DFT results

At the DFT (r2SCAN) level, La₂Cu₃AlGe₄ in P4̄m2 shows a single-crystal elastic constant C11 of 159 GPa, a single-crystal elastic constant C12 of 56.8 GPa, a single-crystal elastic constant C13 of 68.6 GPa, a single-crystal elastic constant C33 of 157 GPa and a single-crystal elastic constant C66 of 51.9 GPa.
According to DFT (r2SCAN), CaMg₉Ga₃ in C2/m has a single-crystal elastic constant C46 of -0.6 GPa.